Computed values

RPBE//r²SCAN+rVV10 gives the reaction H(surface) + 1/2 F2(g) → F(surface) + 1/2 H2(g) on Si₀.₅Ge₀.₅(100)-(2×1), one H per dimer atom, with 6.5 H per nm² then replaced by F (cell area 1.23 nm²) (remark: r2SCAN+rVV10 missed its lab check on metals; a rebuilt layer, which a real surface needn't reach; one random arrangement of the alloy) a mean ΔE_rxn from zero up to this coverage of -3.37 eV. r²SCAN+rVV10 predicts that the reaction HF(g) → F(surface) + 1/2 H2(g) on aluminum (110) surface, bare before adsorption, with 13.3 × 10¹⁴ F atoms/cm² adsorbed (cell area 0.90 nm²) (remark: this method missed its lab check; a rebuilt layer, which a real surface needn't reach) has a mean ΔE_rxn from zero up to this coverage of -2.01 eV. RPBE//r²SCAN+rVV10 gives the reaction O(surface) + 2 HF(g) → 2 F(surface) + H2O(g) on (0001)-oriented α-phase Al₂O₃ (initially adsorbate-free) with 2 F substituted per O removed, at 2.9 O removed per nm² (cell area 1.37 nm²) (remark: not checked against measurements) a mean ΔE_rxn from zero up to this coverage of -2.59 eV and an interval-averaged reaction energy (coverage from 0.7/nm² to the current coverage) of -2.65 eV. rev-vdW-DF2//r²SCAN+rVV10 predicts that the reaction O(surface) + 2 HCl(g) → 2 Cl(surface) + H2O(g) on initially bare wurtzite ZnO(10-10) after O → 2 Cl substitution of 4.5 O per nm² (cell area 1.34 nm²) (remark: not checked against measurements; a rebuilt layer, which a real surface needn't reach) has a mean ΔE_rxn from zero up to this coverage of -2.15 eV and an interval-averaged reaction energy (coverage from 3.0/nm² to the current coverage) of -1.80 eV. rev-vdW-DF2//r²SCAN+rVV10 gives the reaction NH2(surface) + 1/2 Cl2(g) → Cl(surface) + 1/2 N2(g) + H2(g) on Cl-exchanged β-Si₃N₄(0001) (initially 6.0 NH₂ and 6.0 NH per nm², 6.0 NH₂ per nm² replaced by Cl) (cell area 1.50 nm²) (remark: not checked against measurements) a mean ΔE_rxn from zero up to this coverage of -0.36 eV. RPBE//r²SCAN+rVV10 predicts that the reaction 1/2 N2(g) → N(surface) on RuAl(110) surface carrying 16.0 adsorbed nitrogen atoms per nm², with no adsorbates beforehand (cell area 1.00 nm²) (remark: r2SCAN+rVV10 missed its lab check; a rebuilt layer, which a real surface needn't reach; r2SCAN+rVV10's magnetism here may be an artefact) has a mean ΔE_rxn from zero up to this coverage of 0.12 eV and an interval-averaged reaction energy (coverage from 12.0/nm² to the current coverage) of 0.24 eV. HSE06//r²SCAN+rVV10 predicts that the reaction O(surface) + H2S(g) → S(surface) + H2O(g) on ZrO₂(-111) (monoclinic, initially bare) after O → S substitution at 0.8 nm⁻² (cell area 1.33 nm²) (remark: not checked against measurements) has a mean ΔE_rxn from zero up to this coverage of -0.55 eV. r²SCAN+rVV10 gives the reaction H(g) → H(surface) on rearranged form of bare C54-TiSi2(001), after adsorbing 5.1 H per nm² (cell area 1.57 nm²) (remark: not checked against measurements) a mean ΔE_rxn from zero up to this coverage of -2.54 eV. RPBE//r²SCAN+rVV10 predicts that the reaction F(g) → F(surface) on ruthenium (0001) surface, bare before adsorption, with 15.9 × 10¹⁴ F atoms/cm² adsorbed (cell area 0.76 nm²) (remark: r2SCAN+rVV10 missed its lab check) has a mean ΔE_rxn from zero up to this coverage of -3.19 eV. HSE06//r²SCAN+rVV10 predicts that the reaction HCl(g) → HCl(surface, split or whole) on HCl adsorbed at 1.1 nm⁻² on hydroxylated bixbyite In₂O₃(111) bearing 3.4 bridge-bonded OH per nm² (cell area 1.78 nm²) (remark: not checked against measurements; a rebuilt layer, which a real surface needn't reach) has a mean ΔE_rxn from zero up to this coverage of -1.88 eV and an interval-averaged reaction energy (coverage from 0.6/nm² to the current coverage) of -1.88 eV. r²SCAN+rVV10 gives the reaction NH3(g) → N(surface) + 3/2 H2(g) on initially bare Ge(100), with buckled dimers (p(2×2)), after adsorbing 6.3 N per nm² (1.28 nm² cell) (remark: this method missed its lab check on metals; a rebuilt layer, which a real surface needn't reach) a mean ΔE_rxn from zero up to this coverage of 1.11 eV. rev-vdW-DF2//r²SCAN+rVV10 predicts that the reaction H(surface) + HF(g) → F(surface) + H2(g) on H-passivated Si(110) (one H per top Si atom) in which 4.8 H/nm² have been swapped for F (cell area 1.25 nm²) (remark: r2SCAN+rVV10 missed its lab check on metals) has a mean ΔE_rxn from zero up to this coverage of -0.97 eV and an interval-averaged reaction energy (coverage from 2.4/nm² to the current coverage) of -0.96 eV. RPBE//r²SCAN+rVV10 predicts that the reaction Cl(g) → Cl(surface) on initially bare GaAs(110), after adsorbing 13.3 Cl per nm² (1.35 nm² cell) (remark: r2SCAN+rVV10 missed its lab check on metals; a rebuilt layer, which a real surface needn't reach) has a mean ΔE_rxn from zero up to this coverage of -2.49 eV. RPA@PBEsol//r²SCAN+rVV10 predicts that the reaction HF(g) → HF(surface, split or whole) on rearranged form of amorphous SiO2 with OH, after adsorbing 1.4 HF per nm² (1.45 nm² cell) (remark: not checked against measurements; a rebuilt layer, which a real surface needn't reach; one patch of a glass that a learned potential made) has a mean ΔE_rxn from zero up to this coverage of -0.92 eV. r²SCAN+rVV10 gives the reaction 1/2 Cl2(g) → Cl(surface) on copper (100) surface, bare before adsorption, with 11.8 × 10¹⁴ Cl atoms/cm² adsorbed (cell area 1.01 nm²) (remark: this method missed its lab check; a rebuilt layer, which a real surface needn't reach) a mean ΔE_rxn from zero up to this coverage of -1.86 eV and an interval-averaged reaction energy (coverage from 7.9/nm² to the current coverage) of -0.74 eV. r²SCAN+rVV10 gives the reaction HCl(g) → HCl(surface, split or whole) on HCl-adsorbed GaN(10-10) (surface density 2.0 HCl nm⁻², no preadsorbed species) (cell area 0.99 nm²) (remark: not checked against measurements) a mean ΔE_rxn from zero up to this coverage of -3.35 eV and an interval-averaged reaction energy (coverage from 1.0/nm² to the current coverage) of -3.54 eV. r²SCAN+rVV10 gives the reaction HF(g) → F(surface) + 1/2 H2(g) on molybdenum (110) surface, bare before adsorption, with 10.7 × 10¹⁴ F atoms/cm² adsorbed (cell area 0.84 nm²) (remark: this method missed its lab check) a mean ΔE_rxn from zero up to this coverage of -1.50 eV. rev-vdW-DF2//r²SCAN+rVV10 gives the reaction Br(g) → Br(surface) on silver (100) surface, bare before adsorption, with 12.0 × 10¹⁴ Br atoms/cm² adsorbed (cell area 1.33 nm²) (remark: r2SCAN+rVV10 missed its lab check; a rebuilt layer, which a real surface needn't reach) a mean ΔE_rxn from zero up to this coverage of -2.46 eV. r²SCAN+rVV10 predicts that the reaction OH(surface) + HCl(g) → Cl(surface) + H2O(g) on a-HfO₂, initial OH density 6.7 nm⁻², OH → Cl exchange 0.8 nm⁻² (cell area 1.20 nm²) (remark: not checked against measurements; one patch of a glass that a learned potential made) has a mean ΔE_rxn from zero up to this coverage of -0.69 eV. RPBE//r²SCAN+rVV10 predicts that the reaction HF(g) → HF(surface, split or whole) on initially bare InP(110), after adsorbing 8.2 HF per nm² (1.47 nm² cell) (remark: r2SCAN+rVV10 missed its lab check on metals; a rebuilt layer, which a real surface needn't reach) has a mean ΔE_rxn from zero up to this coverage of -0.57 eV and an interval-averaged reaction energy (coverage from 6.1/nm² to the current coverage) of -0.54 eV. r²SCAN+rVV10 predicts that the reaction H2O(g) → O(surface) + H2(g) on platinum (111) surface, bare before adsorption, with 30.0 × 10¹⁴ O atoms/cm² adsorbed (cell area 0.80 nm²) (remark: this method missed its lab check; a rebuilt layer, which a real surface needn't reach; r2SCAN+rVV10's magnetism here may be an artefact) has a mean ΔE_rxn from zero up to this coverage of 1.60 eV. RPBE//r²SCAN+rVV10 predicts that the reaction O(g) → O(surface) on TiN(100) surface carrying 11.2 adsorbed oxygen atoms per nm², with no adsorbates beforehand (cell area 0.71 nm²) (remark: not checked against measurements; a rebuilt layer, which a real surface needn't reach; the slab may be too thin) has a mean ΔE_rxn from zero up to this coverage of -5.72 eV. HSE06//r²SCAN+rVV10 predicts that the reaction 1/2 O2(g) → O(surface) on monolayer MoS₂ with 8.6 × 10¹⁴ cm⁻² of adsorbed oxygen (cell area 1.40 nm²) (remark: not checked against measurements; a rebuilt layer, which a real surface needn't reach) has a mean ΔE_rxn from zero up to this coverage of -0.97 eV and an interval-averaged reaction energy (coverage from 5.7/nm² to the current coverage) of -1.38 eV. rev-vdW-DF2//r²SCAN+rVV10 gives the reaction OH(surface) + 1/2 Cl2(g) → Cl(surface) + 1/2 O2(g) + 1/2 H2(g) on hydroxylated MgO(111), with 13.1 bridging OH per nm², after replacing 9.8 OH per nm² by Cl (0.92 nm² cell) (remark: not checked against measurements; a rebuilt layer, which a real surface needn't reach; this coverage is unstable against its neighbours, or a lower structure was missed) a mean ΔE_rxn from zero up to this coverage of 1.90 eV. r²SCAN+rVV10 predicts that the reaction H(g) → H(surface) on iridium (100) surface, bare before adsorption, with 3.4 × 10¹⁴ H atoms/cm² adsorbed (cell area 1.18 nm²) (remark: this method missed its lab check) has a mean ΔE_rxn from zero up to this coverage of -3.15 eV.